Calculated properties

- elemental silicon, pair made of an interstitial oxygen atom and an interstitial fluorine atom, charge 0, spin 1/2, about Cs symmetry, nucleus: Si with 4 Si at 2.35 to 2.37 Å, 3.16 Å from the atom with the most spin, mean of 2 alike: PBEsol on HSE06 geometries (remark: this charge is never the stable one; the isotropic part lacks core polarization) isotropic HFCC of ²⁹Si -31.0 MHz, anisotropic ²⁹Si hyperfine constant b (A∥ = a + 2b) 0.58 MHz
- 4H-carborundum [#186], interstitial nitrogen atom, 4H polytype, charge +2, spin 1/2, about Cs symmetry, nucleus: Si with 4 C at 1.84 to 1.90 Å, 2.65 Å from the atom with the most spin: PBEsol on HSE06 geometries (remark: the isotropic part lacks core polarization) isotropic HFCC of ²⁹Si -47.5 MHz, anisotropic ²⁹Si hyperfine constant b (A∥ = a + 2b) -13.2 MHz
- zinc blende Si<sub>0.5</sub>Ge<sub>0.5</sub>, pair made of a silicon monovacancy and boron at the germanium position, an ordered alloy, charge 0, spin 1/2, about Cs symmetry, nucleus: Si with 4 Ge at 2.39 to 2.43 Å, 5.95 Å from the atom with the most spin, mean of 2 alike: hybrid DFT (HSE06) (remark: the isotropic part lacks core polarization) isotropic HFCC of ²⁹Si -19.7 MHz, anisotropic ²⁹Si hyperfine constant b (A∥ = a + 2b) -4.01 MHz
- alpha-quartz SiO2 [P3221], As on Si's site, charge 0, spin 1/2, about C2 symmetry, nucleus: Si with 4 O at 1.61 to 1.62 Å, 4.73 Å from the atom with the most spin, mean of 2 alike: r2SCAN on HSE06 geometries (remark: this charge is never the stable one; the isotropic part lacks core polarization) isotropic HFCC of ²⁹Si 0.50 MHz, anisotropic ²⁹Si hyperfine constant b (A∥ = a + 2b) -0.13 MHz